{"formula": "MgCd3Te4", "sg": "Amm2, no. 38", "xc": "WC", "E_f [eV per atom]": -0.44}
{"formula": "CsRbZn2As2", "sg": "P-3m1", "xc": "r2SCAN", "E_f [eV per atom]": -0.57}
{"formula": "full-Heusler VFe2Al", "xc": "LDA", "remark": "doubtful: it includes the strain energy of another functional's geometry", "E_f [eV per atom]": -0.52}
{"formula": "FeGa2Si", "sg": "P63/mmc, no. 194", "xc": "PET-OMat-S (machine-learned potential)", "E_f [eV per atom]": -0.10}
{"formula": "Sn2NbTe2", "sg": "I4/mmm, no. 139", "xc": "LDA", "E_f [eV per atom]": -0.07}
{"formula": "ZnBi2Te", "sg": "R3m, no. 160", "xc": "vdW-DF2", "E_f [eV per atom]": -0.17}
{"formula": "AcAg2BSe3S", "sg": "P1, no. 1", "xc": "r2SCAN", "E_f [eV per atom]": -0.90}
{"formula": "LaAg4Zn2", "sg": "I4/mmm, no. 139", "xc": "HSE06", "E_f [eV per atom]": -0.22}
{"formula": "AgIn2", "sg": "Fm-3m, no. 225", "xc": "rSCAN", "E_f [eV per atom]": -0.06}
{"formula": "LuVN2", "sg": "P63/mmc, no. 194", "xc": "PET-MAD-S 1.6 (machine-learned potential)", "E_f [eV per atom]": -1.54}
{"formula": "B3AlAsSb3", "sg": "R3m, no. 160", "xc": "TM", "E_f [eV per atom]": 0.38}
{"formula": "SnGeSeTe", "sg": "Pmn21", "xc": "LDA", "E_f [eV per atom]": -0.20}